{"compound": "PdRhIn2", "space_group": "No. 225", "method": "HSE06", "average DOS within approximately ±0.2 eV of the Fermi level [states/eV per atom]": 0.391, "mean Fermi speed [10⁵ m/s]": 9.130}
{"compound": "CaPtCu2", "space_group": "R3m", "system": "on the lattice of CaNiCu2", "method": "PBEsol", "average DOS within approximately ±0.2 eV of the Fermi level [states/eV per atom]": 0.389, "mean Fermi speed [10⁵ m/s]": 5.898}
{"compound": "HfMoSe2Te2", "space_group": "No. 156", "method": "r2SCAN+rVV10", "average DOS within approximately ±0.2 eV of the Fermi level [states/eV per atom]": 0.300}
{"compound": "LuHfGe4", "space_group": "No. 6", "method": "r2SCAN", "average DOS within approximately ±0.2 eV of the Fermi level [states/eV per atom]": 0.267}
{"compound": "ScZrInGa", "space_group": "No. 99", "method": "HISS", "average DOS within approximately ±0.2 eV of the Fermi level [states/eV per atom]": 0.566}
{"compound": "Nb2V3Fe", "space_group": "No. 166", "system": "ε_biax = +3% in the (0001) plane", "method": "r2SCAN", "average DOS within approximately ±0.2 eV of the Fermi level [states/eV per atom]": 0.777, "energy relative to the unstrained structure [meV atom⁻¹]": 19.61, "average in-plane stress (σxx + σyy)/2 (tensile > 0) [GPa]": 6.978}
{"compound": "YZn2GaAl", "space_group": "No. 44", "method": "LDA", "average DOS within approximately ±0.2 eV of the Fermi level [states/eV per atom]": 0.186}
{"compound": "SrZnPt2Sn", "space_group": "No. 119", "method": "PBEsol", "average DOS within approximately ±0.2 eV of the Fermi level [states/eV per atom]": 0.448, "VRH shear modulus G [GPa]": 23.20, "E_Hill [GPa]": 64.60, "stiffness matrix element C11 [GPa]": 114.9, "stiffness matrix element C12 [GPa]": 79.00, "stiffness matrix element C13 [GPa]": 95.40}
{"compound": "ZrSn2Te6", "space_group": "R-3", "method": "LDA", "average DOS within approximately ±0.2 eV of the Fermi level [states/eV per atom]": 0.764, "VRH shear modulus G [GPa]": 8.69, "E_Hill [GPa]": 24.37, "stiffness matrix element C11 [GPa]": 66.04, "stiffness matrix element C12 [GPa]": 32.26, "stiffness matrix element C13 [GPa]": 33.44}
{"compound": "BaSr2Ga", "space_group": "P4mm", "method": "HSE06", "average DOS within approximately ±0.2 eV of the Fermi level [states/eV per atom]": 0.599, "mean Fermi speed [10⁵ m/s]": 3.523}
{"compound": "Fe2Co", "space_group": "No. 164", "system": "under biaxial strain of +3% in the (0001) plane, other dimensions fixed", "method": "PBEsol", "average DOS within approximately ±0.2 eV of the Fermi level [states/eV per atom]": 0.446, "spin polarization near the Fermi level [%]": -22.76, "highest spin magnetic moment among all atomic sites [Bohr magnetons]": 2.748, "energy relative to the unstrained structure [meV atom⁻¹]": 30.92, "average in-plane stress (σxx + σyy)/2 (tensile > 0) [GPa]": 13.83}
{"compound": "L21 ZrPd2Sn", "method": "r2SCAN", "average DOS within approximately ±0.2 eV of the Fermi level [states/eV per atom]": 0.410, "mean Fermi speed [10⁵ m/s]": 5.186}